Calculated properties

| formula | system | functional | remark | initial-state In 1s binding-energy shift (relative to its element's mean in the defect-free film) [eV] | initial-state In 1s binding-energy shift (relative to the same atom without the defect) [eV] |
|---|---|---|---|---|---|
| amorphous In-Ga-Zn oxide (In:Ga:Zn = 5:1:3) | In atom (bonded to 6 O; 3.86 Å from the defect) at an O vacancy with one H 2.4 Å away (charge -1; as H on metal; the missing O was bonded to 2 In, 1 Ga and 1 Zn; the metals nearest to the vacant site are In at 1.5 Å, In at 1.8 Å, Zn at 2.6 Å, Ga at 2.9 Å and Zn at 3.7 Å) | DFT-r2SCAN | not checked against measurements; a learned potential made the glass; it may ionize in a larger cell; metals trap two of the electrons, and in HSE06 such forms are almost never as stable as charge +1; without the cell's charged background, about 0.2 eV higher per unit of positive charge; with the core hole its sign may differ | -0.34 | -0.25 |